DFT results

## transition state of the gas-phase reaction Al(CH3)3 + Si(OH)3(Si(OH)3) → Al(Si(OH)3)(CH3)2 + Si(OH)3(CH3), singlet path, step 1 of 2; second reactant: a molecular model of an oxygen vacancy, which is an Si-Si bond; surface modeled: silica
ωB97X-D3(BJ) results
remark: another of the model's groups binds in the highest saddle, which may lie too low
Al-C distance (bond that the reaction breaks): 2.28 Å
Al-C Mayer bond order (bond that the reaction breaks): 0.53
Si-Si distance (bond that the reaction breaks): 2.29 Å
Si-Si Mayer bond order (bond that the reaction breaks): 0.90
Al-Si distance (bond that the reaction forms): 3.06 Å
Al-Si Mayer bond order (bond that the reaction forms): 0.03

## the transition state of the gas-phase reaction Al(CH3)3 + SiF(OSiH3)3 → Al(CH3)2F + Si(CH3)(OSiH3)3, singlet path; second reactant: a molecular model of a fluoride; surface modeled: silica
ωB97X-D3(BJ) results
Al-C distance (breaking bond): 2.05 Å
Al-C Mayer bond order (breaking bond): 0.68
Si-F distance (breaking bond): 1.73 Å
Si-F Mayer bond order (breaking bond): 0.67
Al-F distance (forming bond): 1.88 Å
Al-F Mayer bond order (forming bond): 0.46

## gaseous AlMe2(OCH2CF3)
PBE0-D3(BJ) results
Al-C distance (centre to ligand): 1.940 Å
Al-O distance (centre to ligand): 1.714 Å
intrinsic atomic orbital charge on the central Al: 1.28 e
Bader charge on the central Al: 2.36 e

## gaseous AlMe2(SiH3)⁻, doublet, anion of: dimethyl(silyl)aluminium
ωB97X-D3(BJ) results
Al-C distance (center to ligand): 2.013 Å
Al-Si distance: 2.486 Å
C-Al-C angle: 111 degrees
C-Al-Si angle: 110 degrees